Compound  Space group  Method  Remark  Enthalpy of formation [eV/atom]
Mg$_2$AuIn  Cmmm  HSE06  doubtful: it includes the strain energy of another functional's geometry  -0.30